{"compound": "AlGa₃AsSb₃", "space_group": "R3m", "system": "neutral antimony-on-arsenic antisite defect (Sb_As), 32-atom cell", "method": "PBEsol+D3(BJ)", "calculated energy gap between occupied and unoccupied states [eV]": 0.177}
{"compound": "In2AlSb3", "space_group": "P3m1", "method": "LDA", "calculated energy gap between occupied and unoccupied states [eV]": 0.169}
{"compound": "SrGaSnH", "space_group": "P3m1", "system": "P substituting for Sn, 1 in 9", "method": "HSE", "calculated energy gap between occupied and unoccupied states [eV]": 0.000, "maximum local spin moment [μ_B]": 0.067}
{"compound": "In₆As₅N", "space_group": "P31m", "method": "LAK", "calculated energy gap between occupied and unoccupied states [eV]": 0.000}
{"compound": "BiNbLi₂O₆", "space_group": "R3̄", "system": "tungsten replacing niobium (W_Nb), 1 in 4", "method": "GGA-PBEsol", "calculated energy gap between occupied and unoccupied states [eV]": 0.000}
{"compound": "GaAlO3", "system": "Sn substituting for Ga in a sheet, 1 in 7", "method": "HSE", "calculated energy gap between occupied and unoccupied states [eV]": 0.555, "total spin moment per cell [μ_B]": 1, "maximum local spin moment [μ_B]": 0.191}
{"compound": "ZnSiO₃ (zinc metasilicate)", "space_group": "Imm2", "system": "phosphorus replacing oxygen (P_O) (site 3 of 4), 1 in 30", "method": "LDA", "calculated energy gap between occupied and unoccupied states [eV]": 0.279}
{"compound": "CdGeAs2", "space_group": "Aem2", "method": "LDA", "calculated energy gap between occupied and unoccupied states [eV]": 0.000}
{"compound": "GaIn₃Se₃S", "space_group": "P3m1", "system": "neutral interstitial hydrogen atom (Hᵢ), 32-atom cell", "method": "LDA", "calculated energy gap between occupied and unoccupied states [eV]": 0.000}
{"compound": "Zn₃Hg₃STe₅", "space_group": "P3m1", "method": "LDA", "calculated energy gap between occupied and unoccupied states [eV]": 0.000}
{"compound": "InGa2N3", "space_group": "P3m1", "system": "Mn substituting for Ga (site 1 of 4), 1 in 12", "method": "GGA-PBE", "remark": "doubtful: the moment doesn't fit the electron count, so bands are partly filled on this k-mesh", "calculated energy gap between occupied and unoccupied states [eV]": 0.000}
{"compound": "Ti2Si3C5", "space_group": "P3m1", "system": "neutral Si vacancy (site 1 of 3), 30-atom cell", "method": "PBE0", "remark": "doubtful: the moment doesn't fit the electron count, so bands are partly filled on this k-mesh", "calculated energy gap between occupied and unoccupied states [eV]": 0.000, "total spin moment per cell [μ_B]": 0.667, "maximum local spin moment [μ_B]": 0.337}